Simulation summary

r²SCAN gives an O atom (bonded to 2 Ga and 1 Zn; 3.39 Å from the defect) at interstitial H (charge +1; as a hydroxyl; nearest metals Ga at 2.2 Å, Zn at 2.4 Å, Zn at 2.4 Å, Zn at 2.5 Å and In at 2.7 Å) in non-crystalline InGaZnO₄ formed by cooling at 3 kelvin per picosecond (remark: such values missed their lab check; a learned potential made the glass) an oxygen-17 quadrupolar coupling C_Q of 5.08 MHz and an asymmetry parameter η of the electric field gradient tensor of 0.26.
HSE06 on r2SCAN geometries gives an O atom (bonded to 3 In and 1 Zn at 2.04 to 2.21 Å) in indium zinc oxide (amorphous, 2 In per 1 Zn) (melt-quench model no. 5, without defects) (remark: such values missed their lab check; a learned potential made the glass) an oxygen-17 quadrupolar coupling C_Q of 1.34 MHz.
r²SCAN gives an O atom (bonded to 2 Ga; 2.83 Å from the defect) at interstitial H (charge -1; as H on metal; nearest metals Ga at 1.5 Å, Ga at 2.7 Å, Ga at 2.8 Å, Ga at 3.2 Å and Zn at 3.4 Å) in gallium zinc oxide (amorphous, 5 Ga per 1 Zn) (remark: such values missed their lab check; a learned potential made the glass; usually not the lowest form at this charge) an oxygen-17 quadrupolar coupling C_Q of 5.21 MHz and an asymmetry parameter η of the electric field gradient tensor of 0.65.
HSE06 on r2SCAN geometries gives an O atom (bonded to 3 In and 1 Ga at 1.96 to 2.25 Å) in amorphous In-Ga-Zn-O (In:Ga:Zn = 3:2:1) (melt-quench model no. 4, without defects) (remark: such values missed their lab check; a learned potential made the glass) an oxygen-17 quadrupolar coupling C_Q of 4.27 MHz.
r²SCAN gives an O atom (bonded to 2 Ga and 1 Zn; 3.02 Å from the defect) at an O vacancy holding one H (charge +1; as H on metal; the missing O was bonded to 2 Ga and 1 Zn; nearest metals Ga at 1.8 Å, Zn at 2.1 Å, Ga at 2.8 Å, Zn at 2.9 Å and Ga at 3.2 Å) in gallium zinc oxide (amorphous, 1 Ga per 1 Zn) (remark: such values missed their lab check; a learned potential made the glass) an oxygen-17 quadrupolar coupling C_Q of 5.78 MHz and an asymmetry parameter η of the electric field gradient tensor of 0.38.